Simulation summary

PBE0-D3(BJ)//ωB97X-D3(BJ) run on F atom loss from gaseous RhF6 to form RhF5 (remark: not checked against measurements) finished: bond dissociation energy at 0 K = 1.93 eV
r2SCAN-D4//ωB97X-D3(BJ) run on gas-phase dissociation ZnEt(OH) → Zn(OH) + C2H5 (remark: not checked against measurements) finished: bond dissociation energy at 0 K = 2.75 eV
PBE0-D3(BJ)//ωB97X-D3(BJ) run on gas-phase dissociation Sn(OMe) → Sn + OCH3 (remark: not checked against measurements; an atom's spin-orbit lowering may be too small) finished: bond dissociation energy at 0 K = 2.99 eV
B2GP-PLYP-D3(BJ)//ωB97X-D3(BJ) run on the gas-phase dissociation styrene → C8H7 (SMILES [CH]=Cc1ccccc1) + H (remark: not checked against measurements) finished: bond dissociation energy at 0 K = 4.71 eV